CdHgZn2Te4 (Cm, no. 8), uniaxial strain ∥ [100]: +2%, transverse dimensions constant by HSE06 hybrid DFT → computed minimum direct band gap 1.125 eV, E(ε) − E(0) 3.006 meV atom⁻¹, stress along the uniaxial loading direction (positive for tension) 1.485 GPa